Calculated properties

formula; space group; theory; remark; net magnetic moment μ [μ_B/atom]
CuLu2CsTeSe3; P3m1; r2SCAN+rVV10; -; 0.00
pyrochlore calcium pyrotantalate; -; HSEsol; -; 0.00
CsNaAgSeCl; Cmc21; r2SCAN+rVV10; -; 0.00
MoSb2O8; P21; r2SCANh; -; 0.00
BiSnRh4; Pmn21; r2SCAN+rVV10; -; 0.00
PtNd3Cl3; I4132; r2SCAN+rVV10; 4f moments left out; 0.00
In26AgAs26I; R3m; HSEsol; -; 0.00
Ga2Mg3P4; R-3m; DFT-r2SCAN; -; 0.00
Ni9Ra2B6; R-3c; DFT-r2SCAN; -; 0.00
NaTeOF5; P1; r2SCAN+rVV10; -; 0.00
warwickite MgScO4B; -; DFT-r2SCAN; -; 0.00
Cd4Te3Se; P63mc; DFT-r2SCAN; -; 0.00
ordered Mg0.25Hg0.5Zn0.25S; I-42m; r2SCAN+rVV10; -; 0.00
ZnSn3O7; P-1; HSEsol; -; 0.00
Ru2SrP2; I4/mmm; DFT-r2SCAN; -; 0.00
CaSnN2; Pna21; r2SCAN+rVV10; -; 0.00